Computed values

Within SevenNet-0 (machine-learned potential), Hf$_5$As$_5$O$_2$ (space group C2/m) is found to have a formation energy of -1.40 eV per atom.